Calculations on Sn3AsP2 in I4/mmm with r²SCAN yield an ωp of 8.67 eV, a Fermi-surface rms average of vF of 14.4 ×10⁵ m/s, a ρ0 × λ of 9.50 ×10⁻¹⁶ Ω m², a minimum plasma frequency of 8.42 eV, an ωp,max of 8.79 eV and a ρλ along the most favorable axis of 9.24 ×10⁻¹⁶ Ω m².

Calculations on Cu3ZrTe4 (copper zirconium telluride) in P-43m with r²SCAN+rVV10 yield an ωp of 2.43 eV, a Fermi-surface rms average of vF of 2.86 ×10⁵ m/s and a ρ0 × λ of 24.7 ×10⁻¹⁶ Ω m².

Calculations on intermetallic MgRh2Zn2 in P4/mbm with r²SCAN yield an ωp of 3.04 eV, a Fermi-surface rms average of vF of 4.18 ×10⁵ m/s, a ρ0 × λ of 24.0 ×10⁻¹⁶ Ω m², a minimum plasma frequency of 2.67 eV, an ωp,max of 3.21 eV and a ρλ along the most favorable axis of 22.7 ×10⁻¹⁶ Ω m².

With r²SCAN, we obtain for intermetallic WNiPt3 in C2/c an ωp of 3.30 eV, a Fermi-surface rms average of vF of 2.78 ×10⁵ m/s, a ρ0 × λ of 14.2 ×10⁻¹⁶ Ω m², a minimum plasma frequency of 2.68 eV, an ωp,max of 3.94 eV and a ρλ along the most favorable axis of 11.0 ×10⁻¹⁶ Ω m².

Calculations on intermetallic LaFeAl9 in P63/mmc with r²SCAN yield an ωp of 3.58 eV, a Fermi-surface rms average of vF of 4.34 ×10⁵ m/s, a ρ0 × λ of 19.1 ×10⁻¹⁶ Ω m², a minimum plasma frequency of 3.55 eV, an ωp,max of 3.66 eV and a ρλ along the most favorable axis of 18.8 ×10⁻¹⁶ Ω m².

Calculations on intermetallic La2MgCu4Al3 in P-4m2 with r²SCAN yield an ωp of 3.90 eV, a Fermi-surface rms average of vF of 4.14 ×10⁵ m/s, a ρ0 × λ of 14.8 ×10⁻¹⁶ Ω m², a minimum plasma frequency of 3.16 eV, an ωp,max of 4.22 eV and a ρλ along the most favorable axis of 12.6 ×10⁻¹⁶ Ω m².

With r²SCAN, we obtain for Fe3NiPt4 in Pmma an ωp of 4.98 eV, a Fermi-surface rms average of vF of 5.37 ×10⁵ m/s, a ρ0 × λ of 15.1 ×10⁻¹⁶ Ω m², a minimum plasma frequency of 4.91 eV, an ωp,max of 5.04 eV and a ρλ along the most favorable axis of 14.1 ×10⁻¹⁶ Ω m².

With r²SCAN, we obtain for intermetallic Mn2Co in I4/mmm an ωp of 1.19 eV, a Fermi-surface rms average of vF of 2.19 ×10⁵ m/s, a ρ0 × λ of 94.5 ×10⁻¹⁶ Ω m², a minimum plasma frequency of 0.76 eV, an ωp,max of 1.35 eV and a ρλ along the most favorable axis of 79.8 ×10⁻¹⁶ Ω m².

With r²SCAN+rVV10, we obtain for Ba2PtSb2 in C2/m an ωp of 2.14 eV, a Fermi-surface rms average of vF of 4.06 ×10⁵ m/s, a ρ0 × λ of 49.0 ×10⁻¹⁶ Ω m², a minimum plasma frequency of 0.85 eV, an ωp,max of 3.31 eV and a ρλ along the most favorable axis of 24.1 ×10⁻¹⁶ Ω m².

With r²SCAN, we obtain for CsCl-type InRh an ωp of 5.09 eV, a Fermi-surface rms average of vF of 4.75 ×10⁵ m/s and a ρ0 × λ of 13.3 ×10⁻¹⁶ Ω m².

Calculations on Y2CoNiC in P4/mmm with r²SCAN yield an ωp of 3.31 eV, a Fermi-surface rms average of vF of 4.39 ×10⁵ m/s, a ρ0 × λ of 20.3 ×10⁻¹⁶ Ω m², a minimum plasma frequency of 3.21 eV, an ωp,max of 3.49 eV and a ρλ along the most favorable axis of 20.0 ×10⁻¹⁶ Ω m².

With r²SCAN, we obtain for Ni7InSb2 (nickel indium antimonide) in I4/mmm an ωp of 4.13 eV, a Fermi-surface rms average of vF of 4.39 ×10⁵ m/s, a ρ0 × λ of 14.2 ×10⁻¹⁶ Ω m², a minimum plasma frequency of 3.84 eV, an ωp,max of 4.66 eV and a ρλ along the most favorable axis of 11.5 ×10⁻¹⁶ Ω m².

Calculations on CSc3Se in P21/m with r²SCAN yield an ωp of 1.51 eV, a Fermi-surface rms average of vF of 1.93 ×10⁵ m/s, a ρ0 × λ of 44.1 ×10⁻¹⁶ Ω m², a minimum plasma frequency of 1.23 eV, an ωp,max of 1.81 eV and a ρλ along the most favorable axis of 30.2 ×10⁻¹⁶ Ω m².

With r²SCAN, we obtain for intermetallic Y2NbPt9 in P4/mmm an ωp of 3.10 eV, a Fermi-surface rms average of vF of 4.42 ×10⁵ m/s, a ρ0 × λ of 26.3 ×10⁻¹⁶ Ω m², a minimum plasma frequency of 2.99 eV, an ωp,max of 3.15 eV and a ρλ along the most favorable axis of 25.9 ×10⁻¹⁶ Ω m².

Calculations on intermetallic Gd2RhAu in Amm2 with r²SCAN yield an ωp of 3.87 eV, a Fermi-surface rms average of vF of 4.58 ×10⁵ m/s, a ρ0 × λ of 16.3 ×10⁻¹⁶ Ω m², a minimum plasma frequency of 3.33 eV, an ωp,max of 4.11 eV and a ρλ along the most favorable axis of 14.5 ×10⁻¹⁶ Ω m².

With r²SCAN, we obtain for Sr2Au6SnSi (strontium gold tin silicide) in Pmmn an ωp of 4.02 eV, a Fermi-surface rms average of vF of 6.46 ×10⁵ m/s, a ρ0 × λ of 21.0 ×10⁻¹⁶ Ω m², a minimum plasma frequency of 3.38 eV, an ωp,max of 4.86 eV and a ρλ along the most favorable axis of 15.3 ×10⁻¹⁶ Ω m².